YCuC in P42/mmc
functional: DFT-LDA
remark: doubtful: it includes the strain energy of another functional's geometry
formation energy per atom: -0.19 eV/atom

MgIr2Sn2 in P4/nmm
functional: SevenNet-l3i5 (machine-learned potential)
formation energy per atom: -0.16 eV/atom

CaLaNi2Si4 in Amm2, no. 38
functional: optB88-vdW
formation energy per atom: -0.68 eV/atom

Ta4AlGe in I422, no. 97
functional: PET-OMAD-S (machine-learned potential)
formation energy per atom: -0.29 eV/atom

NbWCoAl6 in P2, no. 3
functional: vdW-DF2
remark: doubtful: it includes the strain energy of another functional's geometry
formation energy per atom: -0.17 eV/atom

Sc4H11F in Cm, no. 8
functional: DFT (PBEsol)
formation energy per atom: -0.84 eV/atom

Be2SnSiPAs3 in P1, no. 1
functional: PET-OMat-S (machine-learned potential)
formation energy per atom: -0.21 eV/atom

Sr2ZrPbO6 in Pmma, no. 51
functional: TPSS
remark: doubtful: it includes the strain energy of another functional's geometry
formation energy per atom: -2.57 eV/atom

OsAsP in P2/m, no. 10
functional: HSE06 hybrid DFT
formation energy per atom: -0.51 eV/atom

CsTlF2 in Amm2, no. 38
functional: DFT (PBEsol)
formation energy per atom: -2.14 eV/atom

Sr2Au2Bi in Immm, no. 71
functional: RPA@r2SCAN
formation energy per atom: -0.77 eV/atom

Ru2Ge in P-62m, no. 189
functional: r2SCAN meta-GGA
formation energy per atom: 0.04 eV/atom